DFT results

compound, case, method, hole eff. mass (directional harmonic avg.) [m_0], strain energy E_s [meV atom⁻¹], shear component of the stress tensor [GPa]
beta-trisilicon tetranitride, +1.5% [112̄0]/[11̄00] shear strain, DFT (PBEsol), 1.015, 0.802, 1.644